Calculated properties

Q: What does r2SCAN on r2SCAN+rVV10 geometries give for a surface Co atom (bonded to 9 Co, and to C of the adsorbate; 0.1 Å above the adsorbate-free surface's top heavy atom; one of 3 alike) beside reacted AlMe2Cl (split into CH3Al (on Co), CH3 (on Co) and Cl (on Co)) on bare Co(0001) (coverage 1.19 per nm²) (remark: other products may be lower)?
A: The atoms-in-molecules (AIM) charge on Co in the ground state is 0.12 e, the Bader charge on core-ionised Co, counting the hole's positive charge is 0.00 e, the ground-state spin moment on the cobalt atom is 1.83 Bohr magnetons, the m$_{spin}$ at the Co site (core hole present) is 0.48 Bohr magnetons and the range of initial-state Co 2p3/2 core-level shifts among like atoms (max − min) is 0.05 eV.